- rutile RuO$_2$(100) on cubic Bi$_2$Sn$_2$O$_7$(110): r2SCAN+rVV10 shortest distance across the interface 1.98 Å, interface dipole 0.727 eV
- 2D heterostructure BiOBr/HfSeS: HSE06 with r2SCAN's spin-orbit shift computed band gap of HfSeS 1.41 eV, computed band gap of BiOBr 3.08 eV